Simulation summary

NiCuNa2O4 (P-1) was studied in r2SCAN+U, where its magnetic moment per atom equals 0.00 μB per atom.
Within DFT-r2SCAN, Ni3VTa2 (P63/mmc) is found to have a magnetic moment per atom of 0.17 μB per atom.
BiPbK (Pnma) was studied in r2SCAN+rVV10, where its magnetic moment per atom equals 0.00 μB per atom.
Gd4BiO4Br (Cmmm) was studied in r2SCAN+rVV10, where its magnetic moment per atom equals 0.00 μB per atom.
double perovskite GaNaK2F6 was studied in DFT-HSE06, where its magnetic moment per atom equals 0.00 μB per atom.
GdCaI5 (P1) was studied in DFT-r2SCAN (remark: the magnetic order is undecided), where its magnetic moment per atom equals 1.00 μB per atom.
Fe2Mg5H12 (Cm) was studied in DFT-r2SCAN, where its magnetic moment per atom equals 0.00 μB per atom.
Within DFT-PBEsol, manganese tellurite (Pnma) is found to have a magnetic moment per atom of 0.00 μB per atom.
Within DFT-r2SCAN, SnCsPO4 (P-3) is found to have a magnetic moment per atom of 0.00 μB per atom.
Within DFT-r2SCAN, USc4N5 (I4/mmm) is found to have a magnetic moment per atom of 0.00 μB per atom.
Within DFT-HSE06, chromium niobate (Imma) is found to have a magnetic moment per atom of 0.00 μB per atom.
Within r2SCAN+U, KFeSi2O6 (P1) is found to have a magnetic moment per atom of 0.00 μB per atom.
Within r2SCAN+rVV10, TlNaPo (Pnma) is found to have a magnetic moment per atom of 0.00 μB per atom.
Within DFT-r2SCAN, Pb3Au (Pm-3m) is found to have a magnetic moment per atom of 0.00 μB per atom.
AgThNSe (P4/nmm) was studied in HSEsol, where its magnetic moment per atom equals 0.00 μB per atom.
Within DFT-r2SCAN, TiMnF5 (P-1) is found to have a magnetic moment per atom of 0.00 μB per atom.
Within r2SCAN+rVV10, LuTlTe2 (R-3m) is found to have a magnetic moment per atom of 0.00 μB per atom.
PaOsSe4 (P2/m) was studied in r2SCAN+rVV10, where its magnetic moment per atom equals 0.00 μB per atom.
Within DFT-HSE06, perovskite TcCaO3 is found to have a magnetic moment per atom of 0.00 μB per atom.
Within DFT-PBE, ReZn2LiN4 (Pmn21) is found to have a magnetic moment per atom of 0.00 μB per atom.
Within DFT-r2SCAN, BeWB (P4/nmm) is found to have a magnetic moment per atom of 0.00 μB per atom.
Within DFT-r2SCAN, CdClF (P4/nmm) is found to have a magnetic moment per atom of 0.00 μB per atom.
Pt5Hf (F-43m) was studied in DFT-r2SCAN, where its magnetic moment per atom equals 0.00 μB per atom.
MgY2GeO6 (Pmc21) was studied in DFT-r2SCAN, where its magnetic moment per atom equals 0.00 μB per atom.